First-principles data

gaseous Mo(O)EtCl, name: chloro(ethyl)oxomolybdenum; G0W0@ωB97X-D3(BJ)//ωB97X-D3(BJ) (remark: not checked against measurements; a ground state's spin is unsure); binding energy of occupied level 7 counted down from the HOMO, degenerate levels counted once: 13.5 eV; binding energy of occupied level 8 counted down from the HOMO, degenerate levels counted once: 13.8 eV; binding energy of occupied level 9 counted down from the HOMO, degenerate levels counted once: 13.8 eV; binding energy of occupied level 10 counted down from the HOMO, degenerate levels counted once: 14.9 eV; binding energy of occupied level 11 counted down from the HOMO, degenerate levels counted once: 15.9 eV; binding energy of occupied level 12 counted down from the HOMO, degenerate levels counted once: 16.9 eV
ordered Ga0.5Al0.5Sb in P-4m2, No. 115, tantalum in an interstitial position (Ta_i), ordered alloy, elemental reference states for all atomic chemical potentials; HSE06 (remark: a lower state may be missing; a hybrid suits this metal reservoir poorly; not checked against measurements); formation energy with the Fermi level at midgap: 3.25 eV; most stable charge state with the Fermi level at midgap: 1 e; defect formation energy at the valence band maximum (q = +2): 2.21 eV; defect formation energy at the valence band maximum (q = +1): 2.71 eV; defect formation energy at the valence band maximum (q = 0): 3.53 eV
AlN (P63mc) with In on 2.78% of the Al sites (1.3×10²¹ cm⁻³), periodic array of neutral dopants, at the undoped r2SCAN lattice, site symmetry 3m; r²SCAN (remark: not checked against measurements); interatomic distance from In averaged over its first nearest neighbors (1NN): 2.090 Å; minimum nearest-neighbor bond length d_min of In: 2.082 Å; longest bond distance from In to its first coordination shell: 2.113 Å; magnitude of the In off-centring from the lattice site: 0.01 Å; mean radius R1 of the replaced atom's first coordination shell in the dopant-free host: 1.891 Å
bare GaAs (001) face with the α variant of the centered 4×4 reconstruction, reaction Ga(C2H5)3(g) → Ga(C2H5)2* + C2H5* (dissociative adsorption; Ga(C2H5)2 goes to the As atom and C2H5 to the Ga atom) at the two atoms of one dimer (bare Ga and bare As), the block's central dimer, A_cell = 1.28 nm²; HSE06-D3(BJ)//r2SCAN+rVV10 (remark: not checked against measurements); ΔE_ads before reaction (negative if bound): -1.11 eV; overall reaction energy, from the separated reactants to the product: -1.88 eV
alpha-MoTe2, lanthanum replacing molybdenum (LaMo); HSE06; shortest La–Te bond length, q = 0: 3.01 Å; La displacement from the ideal lattice site, charge state 0: 0.02 Å; shortest La–Te bond length, q = -1: 3.02 Å; La displacement from the ideal lattice site, charge state -1: 0.04 Å; shortest La–Te bond length, q = -2: 3.00 Å; La displacement from the ideal lattice site, charge state -2: 0.01 Å
monolayer of MoS2, then modified (S replaced by O: 8.6 per nm²), recoil ejection of MoO from the surface, kick along the outward normal to the group MoO as a whole with ligands that it shared with its neighbours, which has 3 Mo-S, 2 Mo-O and 2 O-Mo bonds to the surface and whose Mo lies 1.63 Å below the highest atom, 1.40 nm² cell at 0 K; PBEsol on r2SCAN geometries (remark: not checked against measurements); unrelaxed removal energy of neutral MoO (all atoms fixed): 15.59 eV
amorphous In-Ga-Zn oxide (In:Ga:Zn = 1:3:2), O atom (bonded to 2 Ga and 1 Zn; to 2 Ga and 2 Zn without the defect; 2.25 Å from the defect) at an O vacancy holding one H (charge -1; as H on metal; the missing O was bonded to 2 Ga and 2 Zn; nearest metals Ga at 1.8 Å, Zn at 2.2 Å, Ga at 2.4 Å, Zn at 3.3 Å and Ga at 3.6 Å); r²SCAN (remark: not checked against measurements; a learned potential made the glass; metals trap two of the electrons, and in HSE06 such forms are almost never as stable as charge +1; without the cell's charged background, about 0.2 eV higher per unit of positive charge; with the core hole its sign may differ); initial-state contribution to the O 1s binding energy shift from the average over O atoms in the defect-free film: 0.42 eV; O 1s BE shift (initial state only, same atom, defective minus pristine): 0.19 eV
non-crystalline Ga2O3, O atom (bonded to 3 Ga; 2.92 Å from the defect) at interstitial H (charge +1; as a hydroxyl; nearest metals Ga at 2.4 Å, Ga at 2.5 Å, Ga at 3.0 Å, Ga at 3.1 Å and Ga at 3.2 Å); r²SCAN (remark: not checked against measurements; a learned potential made the glass; without the cell's charged background, about 0.2 eV higher per unit of positive charge; with the core hole its sign may differ); initial-state contribution to the O 1s binding energy shift from the average over O atoms in the defect-free film: -0.15 eV; O 1s BE shift (initial state only, same atom, defective minus pristine): 0.40 eV